DFT results

Compound & Case & Functional & Remark & Result \\
\hline
Ge dangling bond (backed by two Ge and one O) with P in place of the Ge near the interface of Al2O3 on Ge(001) & depth 0.8 Å in the Ge, upper (001) face against Al$_{2}$O$_{3}$, interface 1 & HSE06 & one site in one model & integrated spin density in charge state 0 0.00 μ_B; shortest bond length of the P atom, to O, charge state 0 1.694 Å; intrinsic atomic orbital (IAO) partial charge of P in charge state 0 0.35 e \\
baddeleyite-type hafnia & molybdenum interstitial defect, spin magnetic moments of 0 and 1 μB in charge states +6 and +5, respectively & r²SCAN & an unsure charge correction; one charge would lose its carrier to a band; such energies were too low in their lab check & vertical emission energy for radiative capture of an electron by the defect in charge state +6 3.95 eV \\
amorphous InGaZnO4 & O atom (bonded to 2 Ga and 1 Zn; to 2 Ga and 2 Zn without the defect; 2.68 Å from the defect) at an O vacancy (charge +2; the missing O was bonded to 1 In and 2 Ga; nearest metals Ga at 1.9 Å, Ga at 2.2 Å, In at 2.3 Å, Zn at 2.8 Å and Zn at 2.9 Å) & LAK on r2SCAN geometries & such values missed their lab check; a learned potential made the glass & ¹⁷O quadrupole coupling C_Q (eQV_zz/h) 5.12 MHz \\
Ru(EtCp)(dmpd) adsorbed on Ru(0001) precovered with 3.8 NH per nm² & 1.59 nm² cell, dmpd: 2,4-dimethylpentadienyl & rev-vdW-DF2 & this method missed its lab check on clean surfaces & adsorption energy ΔE$_{ads}$ (exothermic negative) -0.91 eV; change in adsorbate binding energy from the clean surface (positive = weakened, negative = strengthened) 0.59 eV \\